HfZrCN (P-6m2) (2 + 2 superlattice) was studied in PET-MAD-S 1.6 (machine-learned potential), where its bulk modulus equals 213 GPa.
A sheet of WSSe was studied in HSE06@PBE, where its theoretical smallest direct gap equals 2.354 eV.
monoclinic TiPtSiGe (Pm) (superlattice period 1 + 1) was studied in PET-OMAD-S (machine-learned potential), where its bulk modulus equals 146 GPa.
Within PBE, tetragonal Sn₆SiGe (P4̄m2) (superlattice period 1 + 1) is found to have a density of states within about 0.4 eV of the Fermi level of 0.092 states/eV per atom.
A sheet of PbI2 was studied in HSE03, where its theoretical band gap equals 3.15 eV.
Within PBEsol, Rb2Li2SeS (Pmm2) (3 + 3 superlattice) is found to have a formation energy of -1.21 eV/atom.
Within PET-OMAD-S (machine-learned potential), Li4TiS4 (I-42m) is found to have a formation energy of -1.33 eV/atom.
trigonal Mg₃AsP (P3̄m1) (superlattice period 2 + 2) was studied in MACE-MPA-0 (machine-learned potential), where its volume equals 20.8 Å³/atom.